Compound	System	Method	Remark	Result
amorphous SiO₂ with 4.1 OH/nm²	band of the skeletal bend at CH bonded to two C and Hf (mixed with the bend of CH bonded to two C and Hf; skeletal bend at Hf bonded to five C, N and two O; 2 modes per cell) at the reacting site after the step O-H* + O-Hf(C5H5)(NMe2)2* → (O)2Hf(C5H5)(NMe2)* + HNMe2 (earlier: HfCp(NMe2)3 binds at O-H and loses NMe2 as HNMe2), 1.5 nm² cell	rev-vdW-DF2	such values missed their lab check in r2SCAN+rVV10; one small patch, and a learned potential made the glass; the product may have lower forms	intensity-weighted band center in the harmonic approximation 833 1/cm
Si-I	Nᵢ center, charge -1, C2 symmetry, local vibrational mode: the highest of 2, an asymmetric Si-N-Si stretch	HSE06 at r²SCAN's lattice	-	harmonic mode frequency ω (64-site supercell, Brillouin zone sampled at one point) 1204 1/cm